DFT results

## freestanding HfO2 membrane with (111) faces and 8 cation layers, derived from the cubic Fm-3m polymorph, no adsorbates, symmetry imposed
r2SCAN+rVV10 results
remark: not checked against measurements; keeps its phase only while its symmetry is held
surface stress f_xx (x along the 7.13 Å cell edge, tensile > 0): 6.43 N/m
diagonal component of the surface stress tensor perpendicular to the 7.13 Å lattice vector (tension taken as positive): 6.42 N/m
magnitude of the surface stress f_xy (x along the 7.13 Å cell edge): 0.01 N/m